DFT results

Within r2SCAN+rVV10, Sc3Se3S in Cm is found to have a heat of formation of -2.04 eV atom⁻¹. Within HSE06 hybrid DFT, Ca2PdIrF8 in P-1 is found to have a heat of formation of -2.62 eV atom⁻¹.